Cd$_4$SeTe$_3$ (space group Pm) | DFT (PBEsol) | density 5.792 g/cm3 | average nearest-neighbour interatomic distance 2.726 Å
zincblende NiO | DFT (PBEsol) | density 5.824 g/cm3 | average nearest-neighbour interatomic distance 1.905 Å | cell length a 4.400 Å | avg. NN distance at the Ni site (4 neighbors) 1.905 Å; vs measured: NiO (bunsenite, Fm-3m): density = 6.7 g/cm³ (synthetic)